DFT results

| Compound | Space group | Theory | Remark | Result |
|---|---|---|---|---|
| PbTi3O7 (100) (P21/m) with a copper gallium sulfide (110) (I-42d) overlayer | - | r2SCAN+rVV10 | - | work of separation per unit area 0.867 J m-2; shortest interfacial contact distance 1.83 angstrom; potential step due to the interface dipole 1.22 eV |
| Ag2GeS3 (010) (Cmc21) with a zinc oxide (0001)A (P63mc) overlayer | - | r2SCAN+rVV10 | - | work of separation per unit area 1.30 J m-2; shortest interfacial contact distance 1.75 angstrom; potential step due to the interface dipole -0.498 eV |
| In0.3125Al0.3125Ga0.375N/Ga0.5Al0.5N heterostructure grown on GaN(0001) | - | HSE06 with spin–orbit coupling | this method failed a lab check: barrier for holes | valence band offset Ev(In0.3125Al0.3125Ga0.375N) − Ev(Al0.5Ga0.5N) 0.356 eV |
| GaN3Y4 | P63/mmc | DFT (r2SCAN) | - | cell volume per atom 17.2 A^3/atom |
| I4/mmm TiGa3(101) on Imm2 Cu2SnTe3(121) | - | r2SCAN+rVV10 | - | work of separation per unit area 1.77 J m-2; shortest interfacial contact distance 2.54 angstrom; work function difference (TiGa3 minus Cu2SnTe3) -0.440 eV |
| Zn0.125Cd0.875S0.25Se0.75/gallium antimonide heterostructure grown on GaSb(110) | - | HSE06 with spin–orbit coupling | - | valence band offset Ev(Zn0.125Cd0.875S0.25Se0.75) − Ev(GaSb) -1.53 eV; calculated energy gap of Zn0.125Cd0.875S0.25Se0.75 1.44 eV; calculated energy gap of GaSb 0.593 eV |
| lutetium pyrosilicate (110) (C2/m) with a Ta4AlC3 (0001) (P63/mmc) overlayer | - | r2SCAN+rVV10 | - | shortest interfacial contact distance 2.16 angstrom; potential step due to the interface dipole 1.78 eV |
| silver gallium selenide (101) (I-42d) with a beryllium telluride (110) (F-43m) overlayer | - | r2SCAN+rVV10 | - | work of separation per unit area 0.605 J m-2; shortest interfacial contact distance 2.20 angstrom; potential step due to the interface dipole -0.125 eV |
| lanthanum scandate (100) (Pnma) with a SiGe (110) (F-43m) overlayer | - | r2SCAN+rVV10 | - | work of separation per unit area 1.89 J m-2; shortest interfacial contact distance 1.71 angstrom; potential step due to the interface dipole 2.24 eV |
| silica (001) (P41212)/bismuth vanadate (010) (C2/c) stack | - | r2SCAN+rVV10 with HSE06 band edges | - | valence band offset Ev(SiO2) − Ev(BiVO4) -1.42 eV; conduction band offset Ec(SiO2) − Ec(BiVO4) 3.00 eV |
| MgBe2N2 (0001) (P-3m1)/bismuth telluride (0001) (R-3m) stack | - | r2SCAN+rVV10 with HSE06 band edges | - | valence band offset Ev(MgBe2N2) − Ev(Bi2Te3) 0.0713 eV; conduction band offset Ec(MgBe2N2) − Ec(Bi2Te3) 5.24 eV |
| In2AlP3 | I-4m2 | hybrid DFT (HSE06) | - | electron Fermi-surface complexity factor calculated with the HSE06 hybrid functional 1; HSE06 electron effective mass along the lightest direction 0.16 m_0; largest principal electron effective mass (HSE06) 0.26 m_0; minimum vertical separation between the two lowest conduction bands near the CBM (HSE06) 0.35 eV; assured electron complexity factor (HSE06) 0.9; assured electron density-of-states effective mass (HSE06) 0.15 m_0 |
| B1 OZn | - | a fit to the RPA's screening (on r2SCAN's bands) | - | screening wave vector 1.50 Å⁻¹ |
| copper zinc silicon sulfide (010) (Pmn21)/AgCu2PS4 (010) (Pmn21) stack | - | r2SCAN+rVV10 with HSE06 band edges | - | valence band offset Ev(Cu2ZnSiS4) − Ev(AgCu2PS4) -0.0777 eV; conduction band offset Ec(Cu2ZnSiS4) − Ec(AgCu2PS4) 0.128 eV |
| silica (101) (P41212) with a disilicon dinitride oxide (010) (Cmc21) overlayer | - | r2SCAN+rVV10 | - | shortest interfacial contact distance 1.62 angstrom |
| Si3Ge (112) (P-4m2) [diamond structure (110)]/bismuth metasilicate (110) (Cmc21) stack | - | r2SCAN+rVV10 with HSE06 band edges | - | valence band offset Ev(Si3Ge) − Ev(Bi2SiO5) 2.27 eV; conduction band offset Ec(Si3Ge) − Ec(Bi2SiO5) -0.640 eV |
| vanadium (100) (Im-3m) with a hafnium disilicide (010) (Cmcm) overlayer, coincidence cell 4 | - | r2SCAN+rVV10 | - | work of separation per unit area 4.62 J m-2; shortest interfacial contact distance 2.34 angstrom; work function difference (HfSi2 minus V) 1.55 eV |
| calcium metaniobate (100) (Pbcn) with a zinc oxide (11-20) (P63mc) overlayer | - | r2SCAN+rVV10 | - | work of separation per unit area 1.38 J m-2; shortest interfacial contact distance 2.02 angstrom; potential step due to the interface dipole 3.69 eV |
| P-3m1 HfSe2(0001) on F-43m GaP(111)B | - | r2SCAN+rVV10 | - | work of separation per unit area 0.365 J m-2; shortest interfacial contact distance 2.47 angstrom; potential step due to the interface dipole -0.0617 eV |
| tungsten (110) (Im-3m) with a molybdenum dioxide (100) (P42/mnm) overlayer, coincidence cell 2 | - | r2SCAN+rVV10 | - | work of separation per unit area 3.15 J m-2; shortest interfacial contact distance 1.90 angstrom; work function difference (MoO2 minus W) 1.37 eV |
| platinum tetrafluoride (100) (Fdd2) with a strontium telluride (100) (Fm-3m) overlayer | - | r2SCAN+rVV10 | - | work of separation per unit area 1.18 J m-2; shortest interfacial contact distance 2.25 angstrom; potential step due to the interface dipole -5.34 eV |
| I4/mmm XeF2(110) on I-42d CuInSe2(103) | - | r2SCAN+rVV10 with HSE06 band edges | - | valence band offset Ev(XeF2) − Ev(CuInSe2) -1.27 eV; conduction band offset Ec(XeF2) − Ec(CuInSe2) 1.87 eV |
| actinium oxide (0001) (P-3m1) with a lead (111) (Fm-3m) overlayer | - | r2SCAN+rVV10 | - | shortest interfacial contact distance 2.41 angstrom; potential step due to the interface dipole 0.657 eV |
| ruthenium (0001) (P63/mmc) with a tin (110) (I41/amd) overlayer, coincidence cell 2 | - | r2SCAN+rVV10 | - | work of separation per unit area 2.99 J m-2; shortest interfacial contact distance 2.61 angstrom; work function difference (Sn minus Ru) -0.611 eV |